First-principles data

r²SCAN predicts that a random zinc-blende Ga0.25Al0.75Sb alloy has a mean Bader charge of Ga of 0.40 e, a mean Bader charge of Al of 1.83 e and a mean Bader charge of Sb of -1.47 e.
DD-r²SCAN predicts that Ir substituting for Si (Ir$_\text{Si}$) in alpha-quartz SiO$_{2}$ (net spin 3 μB at charge 0 and 2 μB at charge -1, in a metastable form at charge -1) has a transition level above valence band (0/-1) of 5.89 eV and a transition level below conduction band (0/-1) of 4.69 eV.